DFT results

According to optB88-vdW//rev-vdW-DF2, dissociation of adsorbed CCN into adsorbed C2 and an adsorbed N atom on Al-terminated γ-TiAl(110) (remark: the same calculation in rev-vdW-DF2 missed its lab check) has an Ea from the adsorbed reactant of 0.48 eV.
According to r²SCAN+rVV10//rev-vdW-DF2, the reaction BH2Cl* → BHCl* + H* on Rh(211) (remark: the same calculation in rev-vdW-DF2 missed its lab check; the slab's lower magnetic state isn't used) has an Ea from the adsorbed reactant of 0.04 eV and an energy of the activated complex relative to the reactant in the gas phase of -2.87 eV.
At the optB88-vdW//rev-vdW-DF2 level, the reaction Ru(Me-amd)2(CO)2* → Ru(CH3NC(CH3)NCH2)(Me-amd)(CO)2* + H* on Ru(10-15) (Me-amd: N,N'-dimethylacetamidinate) (remark: the same calculation in rev-vdW-DF2 missed its lab check; DFT didn't follow the whole path) shows an Ea from the adsorbed reactant of 0.87 eV and an energy of the activated complex relative to the reactant in the gas phase of -4.67 eV.
At the rev-vdW-DF2 level, the surface reaction SiCl3I* → SiCl3* + I* on the Si-terminated PtSi(011) surface (axes b < a < c) (remark: this method missed its lab check) shows an Ea from the adsorbed reactant of 0.41 eV and an energy of the activated complex relative to the reactant in the gas phase of -0.07 eV.
At the r²SCAN+rVV10//rev-vdW-DF2 level, Al(N(CH3)2)(Me-amd)(ads) → Al(N(CH3)2)(ads) + Me-amd(ads) on NiAl(110) (Al/Ni termination) (Me-amd: N,N'-dimethylacetamidinate) (remark: the same calculation in rev-vdW-DF2 missed its lab check; the saddle has no imaginary mode on a rigid slab; DFT didn't follow the whole path) shows an Ea from the adsorbed reactant of 0.99 eV.
According to rev-vdW-DF2, cleavage of a bond to H in SiHN(C(CH3)(NCH3))(CH3)* forming SiN(C(CH3)(NCH3))(CH3)* and H* on NiSi(111) terminated by a mixed Ni/Si layer (remark: this method missed its lab check; the surface itself rearranges) has an Ea from the adsorbed reactant of 0.08 eV.
At the optB88-vdW//rev-vdW-DF2 level, the fragmentation of adsorbed SiF3CH3 into CH3 and SiF3 adspecies on Si-terminated CoSi2(111) (remark: the same calculation in rev-vdW-DF2 missed its lab check) shows an Ea from the adsorbed reactant of 2.17 eV and an energy of the activated complex relative to the reactant in the gas phase of 1.81 eV.
According to RPBE//rev-vdW-DF2, the elementary step cyclo[C(CH2CH3)(O)CHCHCHCH]* → (EtCp)* + O* over Co(0001) has an Ea from the adsorbed reactant of 0.40 eV.
At the r²SCAN+rVV10//rev-vdW-DF2 level, Ir–Cl bond cleavage in adsorbed IrCl on Ir(111), leaving Ir* and Cl* (remark: the same calculation in rev-vdW-DF2 missed its lab check) shows an Ea from the adsorbed reactant of 1.14 eV.
According to optB88-vdW//rev-vdW-DF2, SiIOH* dissociation to OH* and SiI* on the silicon-terminated hexagonal MoSi2(10-11) surface (remark: the same calculation in rev-vdW-DF2 missed its lab check) has an Ea from the adsorbed reactant of 0.20 eV.
At the RPBE//rev-vdW-DF2 level, the reaction cyclo[C(CHCH)CHCHCHCHCH]* → cyclo[C(CHC)CHCHCHCHCH]* + H* on Mo(111) shows an Ea from the adsorbed reactant of 0.37 eV.
At the RPBE//rev-vdW-DF2 level, the NiSi2(111) surface reaction SiH2N(C(CH3)(NCH(CH3)2))(CH(CH3)2) → iPr-amd + SiH2 (Si termination, all species adsorbed) (iPr-amd: N,N'-diisopropylacetamidinate) shows an Ea from the adsorbed reactant of 0.63 eV.
According to RPBE//rev-vdW-DF2, the dissociation step *Al(C2H5)3 → *Al(C2H5)2 + *C2H5 on the (110) facet of RhAl terminated by both Al and Rh has an Ea from the adsorbed reactant of 0.36 eV and an energy of the activated complex relative to the reactant in the gas phase of 0.20 eV.
According to rev-vdW-DF2, *TaI3 → *TaI2 + *I on Al3Ta(110) (Al-terminated) (remark: this method missed its lab check) has an Ea from the adsorbed reactant of 0.40 eV.
According to RPBE//rev-vdW-DF2, the reaction Al(CH3)* → Al* + CH3* on Al-terminated Al3Ti(110) has an Ea from the adsorbed reactant of 1.22 eV.
At the RPBE//rev-vdW-DF2 level, the reaction CNH2* → CNH* + H* on Mo/N-terminated β-Mo2N(001) shows an Ea from the adsorbed reactant of 1.29 eV.
At the rev-vdW-DF2 level, the reaction NbH3Cp2* → NbH2Cp2* + H* on Si-terminated NbSi2(10-12) (remark: this method missed its lab check; the surface itself rearranges) shows an Ea from the adsorbed reactant of 0.28 eV and an energy of the activated complex relative to the reactant in the gas phase of -1.22 eV.
At the RPBE//rev-vdW-DF2 level, AlF2(a) → AlF(a) + F(a) on the W(110) facet shows an Ea from the adsorbed reactant of 0.47 eV.
According to rev-vdW-DF2, the surface dissociation step CH(ad) → C(ad) + H(ad) on IrAl(110), Al/Ir termination (remark: this method missed its lab check; the surface itself rearranges) has an Ea from the adsorbed reactant of 1.32 eV.
According to rev-vdW-DF2, the reaction SiBr* → Br* + Si* on Si-terminated C49-TiSi2(021) (axes a < c < b) (remark: this method missed its lab check) has an Ea from the adsorbed reactant of 0.55 eV.
At the r²SCAN+rVV10//rev-vdW-DF2 level, the reaction Ru(cyclo[CCHCHCHCH])(Cp)* → Ru(Cp)* + cyclo[CCHCHCHCH]* on Ru/Si-terminated CsCl-type RuSi(110) (remark: the same calculation in rev-vdW-DF2 missed its lab check; the saddle has no imaginary mode on a rigid slab; the barrier may be too low, as DFT didn't follow the whole path) shows an Ea from the adsorbed reactant of 1.12 eV.
At the r²SCAN+rVV10//rev-vdW-DF2 level, the reaction SiClOC(CH3)(CHC(CH3)(O))* → acac* + SiCl* on Sc/Si-terminated ScSi(010) (axes c < a < b) (acac: acetylacetonate) (remark: the same calculation in rev-vdW-DF2 missed its lab check; the program warned about an electronic state; the path may rise further; only an estimate, as no saddle converged; further bonds break past the saddle) shows an Ea from the adsorbed reactant of 0.00 eV.
According to RPBE//rev-vdW-DF2, the elementary step cyclo[CH(SiI2)CHCHCHCH]* → c-C5H5* + SiI2* on the nickel-terminated δ-Ni2Si(100) surface (cell with b < a < c) has an Ea from the adsorbed reactant of 1.29 eV.
At the r²SCAN+rVV10//rev-vdW-DF2 level, CH3CH2I(a) → CH3CHI(a) + H(a) on the Cu(111) facet (remark: the same calculation in rev-vdW-DF2 missed its lab check) shows an Ea from the adsorbed reactant of 1.41 eV and an energy of the activated complex relative to the reactant in the gas phase of 0.53 eV.